Calculated properties

ωB97M-V//ωB97X-D3(BJ) gives gaseous ScCp2(SiH3) (name: bis(cyclopentadienyl)(silyl)scandium) (remark: not checked against measurements) a vertical ionization potential of 7.70 eV, an IP_ad (cation rearranges during geometry optimization) of 7.05 eV, a vertical EA of 0.46 eV, an adiabatic electron affinity E$_{ea}$ of 0.77 eV and a vertical detachment energy of the anion of 0.77 eV.

B2GP-PLYP-D3(BJ)//ωB97X-D3(BJ) predicts that gaseous P(NEt2)2(OH) (name: bis(diethylamino)(hydroxy)phosphine) (remark: not checked against measurements) has a vertical ionization potential of 7.30 eV and an AIE of 6.89 eV.

ωB97M-V//ωB97X-D3(BJ) predicts that gaseous MgCp(NHtBu) (name: (tert-butylamido)(cyclopentadienyl)magnesium) (remark: not checked against measurements) has a vertical ionization potential of 7.44 eV and an AIE of 7.19 eV.

r2SCAN-D4//ωB97X-D3(BJ) gives gaseous La(NH2)(OEt)2 (name: amidodiethoxolanthanum) (remark: not checked against measurements) a vertical ionization potential of 7.73 eV, an AIE of 7.24 eV, a vertical EA of 0.35 eV, an adiabatic electron affinity E$_{ea}$ of 0.45 eV and a vertical detachment energy of the anion of 0.54 eV.

r2SCAN-D4//ωB97X-D3(BJ) gives gaseous NiF(iPr-amd) (name: (N,N'-diisopropylacetamidinato)fluoronickel) (remark: not checked against measurements) a vertical ionization potential of 7.65 eV, an adiabatic electron affinity E$_{ea}$ of 1.02 eV and a vertical detachment energy of the anion of 1.39 eV.

CCSD(T)//ωB97X-D3(BJ) predicts that gaseous C5Me5H (name: pentamethylcyclopentadiene) has a vertical ionization potential of 7.53 eV and an AIE of 7.29 eV.

PBE0-D3(BJ)//ωB97X-D3(BJ) predicts that gaseous LaCl2(NHtBu) (name: (tert-butylamido)dichlorolanthanum) (remark: not checked against measurements) has a vertical ionization potential of 8.41 eV, an IP_ad (cation rearranges during geometry optimization) of 7.66 eV, a vertical EA of 0.91 eV, an adiabatic electron affinity E$_{ea}$ of 0.99 eV and a vertical detachment energy of the anion of 1.11 eV.

PBE0-D3(BJ)//ωB97X-D3(BJ) predicts that gaseous Pt(CO)3(PMe3) (name: tricarbonyl(trimethylphosphine)platinum) (remark: not checked against measurements) has a vertical ionization potential of 7.70 eV, an AIE of 7.08 eV, an adiabatic electron affinity EA_ad (anion fragments into a weakly bound complex) of 0.48 eV and a vertical detachment energy of the anion (weakly bound fragments) of 1.67 eV.

ωB97M-V//ωB97X-D3(BJ) predicts that gaseous PtCp2 (name: bis(cyclopentadienyl)platinum) (remark: not checked against measurements) has a vertical ionization potential of 6.83 eV, a vertical EA of 0.15 eV, an AEA with rearrangement upon electron attachment of 1.09 eV and a vertical detachment energy of the rearranged anion of 1.96 eV.

ωB97M-V//ωB97X-D3(BJ) predicts that gaseous ScCl3(py) (name: trichloro(pyridine)scandium) (remark: not checked against measurements) has a vertical ionization potential of 10.64 eV, an AIE of 9.74 eV, a vertical EA of 0.93 eV, an adiabatic electron affinity E$_{ea}$ of 1.46 eV and a vertical detachment energy of the anion of 1.80 eV.

CCSD(T)//ωB97X-D3(BJ) predicts that gaseous InCl(OtBu) (name: (tert-butoxo)chloroindium) (remark: not checked against measurements) has a vertical ionization potential of 8.26 eV, a vertical EA of 2.37 eV, an adiabatic electron affinity E$_{ea}$ of 3.03 eV and a vertical detachment energy of the anion of 3.58 eV.

B2GP-PLYP-D3(BJ)//ωB97X-D3(BJ) gives gaseous RhCp(vtms)(CO) (name: carbonyl(cyclopentadienyl)(vinyltrimethylsilane)rhodium) (remark: not checked against measurements) a vertical ionization potential of 7.43 eV, an AIE of 7.03 eV, an adiabatic electron affinity E$_{ea}$ of 0.28 eV and a vertical detachment energy of the anion of 1.14 eV.

ωB97M-V//ωB97X-D3(BJ) predicts that gaseous Mo(C2Me2)(CO)5 (name: (2-butyne)pentacarbonylmolybdenum) (remark: not checked against measurements) has a vertical ionization potential of 7.33 eV, an AIE of 6.94 eV, an adiabatic electron affinity EA_ad (anion fragments into a weakly bound complex) of 0.76 eV and a vertical detachment energy of the anion (weakly bound fragments) of 1.72 eV.

CCSD(T)//ωB97X-D3(BJ) predicts that gaseous SiMe3(OiPr) (name: isopropoxytrimethylsilane) (remark: not checked against measurements) has a vertical ionization potential of 9.73 eV and an AIE of 9.18 eV.

B2GP-PLYP-D3(BJ)//ωB97X-D3(BJ) gives gaseous LaCl2(NiPr2) (name: dichloro(diisopropylamido)lanthanum) (remark: not checked against measurements) a vertical ionization potential of 7.90 eV, an AIE of 7.31 eV, a vertical EA of 0.48 eV, an adiabatic electron affinity E$_{ea}$ of 0.88 eV and a vertical detachment energy of the anion of 1.09 eV.

r2SCAN-D4//ωB97X-D3(BJ) predicts that gaseous YCp2(SH) (name: bis(cyclopentadienyl)(sulfanyl)yttrium) (remark: not checked against measurements) has a vertical ionization potential of 8.07 eV, an AIE of 7.69 eV, a vertical EA of 0.39 eV, an adiabatic electron affinity E$_{ea}$ of 0.56 eV and a vertical detachment energy of the anion of 0.61 eV.

r2SCAN-D4//ωB97X-D3(BJ) gives gaseous Co(CO)2(NO)(SMe2) (name: dicarbonyl(dimethyl sulfide)(nitrosyl)cobalt) (remark: not checked against measurements; the double hybrid and the other functionals disagree) a vertical ionization potential of 7.55 eV.

r2SCAN-D4//ωB97X-D3(BJ) predicts that gaseous Zr(NCO)4 (name: tetrakis(isocyanato)zirconium) (remark: not checked against measurements; this method's vertical and adiabatic electronic energies are in an impossible order, so at least one is poor) has a vertical ionization potential of 10.11 eV and an AIE of 10.23 eV.

CCSD(T)//ωB97X-D3(BJ) gives gaseous WCl5(NH2) (name: amidopentachlorotungsten) (remark: not checked against measurements) a vertical ionization potential of 10.39 eV, an AIE of 9.51 eV, a vertical EA of 3.52 eV, an adiabatic electron affinity E$_{ea}$ of 3.81 eV and a vertical detachment energy of the anion of 3.96 eV.

CCSD(T)//ωB97X-D3(BJ) predicts that gaseous GaCl3(NCMe) (name: (acetonitrile)trichlorogallium) (remark: not checked against measurements) has a vertical ionization potential of 10.86 eV, an AIE of 10.03 eV, an adiabatic electron affinity EA_ad (anion fragments into a weakly bound complex) of 1.45 eV and a vertical detachment energy of the anion (weakly bound fragments) of 3.71 eV.

r2SCAN-D4//ωB97X-D3(BJ) predicts that gaseous PdF(hfac) (name: fluoro(hexafluoroacetylacetonato)palladium) (remark: not checked against measurements; this method's vertical and adiabatic electronic energies are in an impossible order, so at least one is poor) has a vertical ionization potential of 9.57 eV and an AIE of 9.64 eV.

r2SCAN-D4//ωB97X-D3(BJ) predicts that gaseous NiOCl (name: chlorooxonickel) (remark: not checked against measurements; this method's vertical and adiabatic electronic energies are in an impossible order, so at least one is poor) has a vertical ionization potential of 11.03 eV.

CCSD(T)//ωB97X-D3(BJ) predicts that gaseous GeCl2(NEtMe) (name: dichloro(ethylmethylamido)germanium) (remark: not checked against measurements) has a vertical ionization potential of 8.14 eV, a vertical EA of 2.19 eV, an adiabatic electron affinity E$_{ea}$ of 3.05 eV and a vertical detachment energy of the anion of 3.91 eV.

CCSD(T)//ωB97X-D3(BJ) gives gaseous Mn(CO)4 (name: tetracarbonylmanganese) (remark: not checked against measurements; a large triples correction; a ground state's spin is unsure) a vertical ionization potential of 7.51 eV.